Ca3Au4Zn7 (P-1), neutral Zn vacancy (VZn) (next to 4 Au, 4 Ca and 3 Zn), 28-atom cell | DFT (r2SCAN) | mean outward displacement of first-shell atoms from the defect site: -0.013 angstrom | largest displacement magnitude among host-lattice atoms: 0.240 angstrom
SnPtS2Se2, neutral Sn vacancy (VSn) in a sheet, 36-atom cell | DFT (PBEsol) (remark: doubtful) | electron affinity: 4.71 eV
Au3Cu (Pm-3m), Sb substitutional on Au (SbAu), 1 in 24 | DFT-LDA (remark: doubtful) | D(E) averaged from about 0.4 eV below to about 0.4 eV above EF: 0.324 states/eV per atom
Hf2ZrNi4Si4 (Immm) | DFT (PBEsol) | elastic Debye temperature θD: 511.3 K
Y2RhSn (P2_1/m) | MACE-MPA-0 (machine-learned potential) | atomic volume: 25.3 Å3/atom
Hf3Pd2NiGaAl2 (Amm2), (010) surface, 12.2 Å film | r2SCAN+rVV10 | specific surface energy: 2.40 J m⁻²
IrPdCuGa (F-43m), Cd substitutional on Ga (CdGa), 1 in 8 | OFR2 | D(E) averaged from about 0.4 eV below to about 0.4 eV above EF: 0.511 states/eV per atom
Cd4O2SeS (I-4) | DFT (r2SCAN) | bulk modulus: 78 GPa
Ni3Sb2As2 (P2_1/c) | DFT (PBEsol) | softest optical mode frequency at q = 0 (negative if unstable): 64.00 cm⁻¹
Mo2RhCo5 (Amm2), Ta substitutional on Mo (TaMo) (site 1 of 2), 1 in 8 | PET-OMat-S (machine-learned potential) | energy of substitution: -0.84 eV
Pb4SSe2Te (P2/m), neutral Te-on-Pb antisite defect (TePb) (next to 1 S, 3 Se and 2 Te), 32-atom cell, from the pure elements | hybrid DFT (HSE06) (remark: doubtful: it includes the strain energy of another functional's geometry) | defect formation energy: 1.76 eV
In5GaN4As2 (Cm), neutral Li interstitial (Li_i), 24-atom cell, from the pure elements | r2SCAN+SOC (remark: doubtful: it includes the strain energy of another functional's geometry) | defect formation energy: -0.01 eV
MgCoGa2 (010) (P2_1/c), 10.7 Å film | DFT (r2SCAN) | D(E) averaged from about 0.2 eV below to about 0.2 eV above EF: 0.485 states/eV per atom
MnTeMoO6, S substitutional on O (SO) (3-fold site) in a sheet, 1 in 24 | HSE03 (remark: not the ground state) | calculated largest eigenvalue gap in the neighborhood of the Fermi level: 1.939 eV | calculated energy separation between the highest filled and lowest empty states: 1.939 eV | total magnetic moment per cell: 20 μ_B | largest local magnetic moment (spin contribution): 4.387 μ_B
Ba3MoWO9 (R3c) | DFT (r2SCAN) | formation enthalpy: -2.89 eV per atom
In2Te5 (P1), Si substitutional on In (SiIn) (site 2 of 2), 1 in 8 | MACE-MPA-0+D3(BJ) (machine-learned potential) (remark: doubtful) | energy of substitution: 1.13 eV